With PBEsol, we obtain for Sb in an interstitial position in cubic boron arsenide (in the lowest form on its migration path) (remark: not checked against measurements) a V_rel (q = +1, EF = VBM) of 38.5 Å^3 and a relaxation volume of the defect with charge +1, electron chemical potential at the CBM of 37.4 Å^3.
Calculations on H in an interstitial position paired with a Mg-on-In substitution in InP (indium(III) phosphide) (in its lowest form at each charge) with HSE06 yield a relaxation volume in charge state 0 of 8.8 Å^3, a rate of change of formation energy with (001) in-plane biaxial tensile strain at charge 0 of -35 meV/%, a minimum ∂E_form/∂ε over orientations, uniaxial tension along [110] with lateral relaxation, charge state 0 of -20 meV/% and a highest slope of formation energy vs. tensile strain among defect orientations, uniaxial stress along [110], charge 0 of -15 meV/%.
With r2SCAN, we obtain for a N-on-O antisite paired with a F-on-O substitution in sinoite (disilicon dinitride oxide) (in its lowest form at each charge) (remark: not checked against measurements) a relaxation volume in charge state 0 of 3.6 Å^3, a rate of change of formation energy with (001) in-plane biaxial tensile strain at charge 0 of -72 meV/% and a strain derivative of the defect formation energy under uniaxial tension along [100], charge state 0 of -43 meV/%.
Calculations on an added C atom in CoSi2 (cobalt disilicide) (space group #225) (having taken the site of one Co, which it pushed off) with r2SCAN (remark: another form may be the real one; probably only metastable against splitting into two defects) yield a ΔV_rel, 192-site supercell of 2.1 Å^3, a shortest defect–Si distance of 1.99 angstrom and a Bader charge on the C point-defect atom of -2.50 e.
Calculations on a Sn-on-Ga substitution paired with an O-on-N substitution in GaN (gallium(III) nitride) (in its lowest form at each charge) with r2SCAN (remark: not checked against measurements) yield a relaxation volume in charge state 0 of 10.1 Å^3, a rate of change of formation energy with (001) in-plane biaxial tensile strain at charge 0 of -214 meV/%, a minimum ∂E_form/∂ε over orientations, uniaxial tension along [100] with lateral relaxation, charge state 0 of -94 meV/% and a highest slope of formation energy vs. tensile strain among defect orientations, uniaxial stress along [100], charge 0 of -28 meV/%.
Calculations on a S-on-N substitution paired with a Ca-on-Al substitution in AlN (aluminum nitride) (in its lowest form at each charge) with r2SCAN (remark: not checked against measurements) yield a V_rel (q = +1, EF = VBM) of 23.8 Å^3, a relaxation volume of the defect with charge +1, electron chemical potential at the CBM of 30.6 Å^3, a sensitivity of the defect formation energy to biaxial tensile strain in the (001) plane, charge state +1, electron chemical potential at the VBM of -444 meV/%, a minimum ∂E_form/∂ε over orientations, uniaxial tension along [100] with lateral relaxation, charge state +1, Fermi level at Ev of -163 meV/% and a formation energy change per unit tensile strain under [100] uniaxial stress, highest value over orientations, q = +1, EF at the valence band maximum of -150 meV/%.
Calculations on Mo in an interstitial position in zinc-blende silicon carbide (in the lowest form on its migration path) with r2SCAN (remark: not checked against measurements) yield a V_rel (q = +1, EF = VBM) of 18.6 Å^3 and a relaxation volume of the defect with charge +1, electron chemical potential at the CBM of 18.1 Å^3.
Calculations on a Sc-on-Mg substitution paired with a Li-on-Mg substitution in MgO (magnesia) (in its lowest form at each charge) with HSEsol (remark: not checked against measurements) yield a V_rel (q = +1, EF = VBM) of 4.1 Å^3 and a relaxation volume of the defect with charge +1, electron chemical potential at the CBM of 14.2 Å^3.
With r2SCAN, we obtain for interstitial N next to a vacancy of Al in CuAl (space group C2/m) (vacancy on the 4i Al site whose nearest neighbor is Cu at 2.43 Å, cell with β = 125°) (remark: probably only metastable against splitting into two defects) a ΔV_rel, 240-site supercell of 1.9 Å^3, a shortest defect–Al distance of 1.93 angstrom, a N–vacancy-centre distance of 1.95 angstrom and a Bader charge on the N point-defect atom of -2.43 e.
Calculations on a Sc-on-Hf substitution paired with a Sc-on-Hf substitution in ferroelectric orthorhombic hafnia (in its lowest form at each charge) with HSE06 (remark: the pair may not be bound; not checked against measurements) yield a V_rel (q = -2, EF = VBM) of 2.2 Å^3, a relaxation volume of the defect with charge -2, electron chemical potential at the CBM of -0.6 Å^3, a sensitivity of the defect formation energy to biaxial tensile strain in the (001) plane, charge state -2, electron chemical potential at the VBM of -19 meV/% and a slope of defect formation energy vs. tensile strain, uniaxial stress along [100], charge -2, Fermi level at the valence band edge of 38 meV/%.
Calculations on a vacancy paired with O in an interstitial position in Nb (niobium metal) (space group #229) with r2SCAN yield a ΔV_rel, 216-site supercell of -4.4 Å^3, a shortest defect–Nb distance of 2.12 angstrom, an O–vacancy-centre distance of 1.59 angstrom and a Bader charge on the O point-defect atom of -1.34 e.
With r2SCAN, we obtain for F in an interstitial position paired with a Sn-on-Si substitution in α-quartz silicon dioxide (space group #154) (in its lowest form at each charge) (remark: not checked against measurements) a V_rel (q = -1, EF = VBM) of 36.7 Å^3, a relaxation volume of the defect with charge -1, electron chemical potential at the CBM of 21.7 Å^3, a sensitivity of the defect formation energy to biaxial tensile strain in the (001) plane, charge state -1, electron chemical potential at the VBM of -204 meV/%, a minimum ∂E_form/∂ε over orientations, uniaxial tension along [100] with lateral relaxation, charge state -1, Fermi level at Ev of -122 meV/% and a formation energy change per unit tensile strain under [100] uniaxial stress, highest value over orientations, q = -1, EF at the valence band maximum of -65 meV/%.